Computed values

Formula, Case, Theory, Remark, Core-level Hf 4f7/2 binding-energy shift (relative to the substrate's own line) [eV]
F-terminated monoclinic HfO2(001) (7.6 bridging F/nm²), "surface Hf atom (bonded to 4 O and 2 F, and to O of the adsorbate; 1.1 Å below the adsorbate-free surface's top heavy atom) beside intact adsorbed O3, coverage 0.95 per nm²", HSE06 ΔSCF on r2SCAN+rVV10 geometries, "its lab check passed, but had no case like this; one of several forms of this termination; the surface is metastable, as it has a lower form; less sure for a transition metal in a compound", 0.20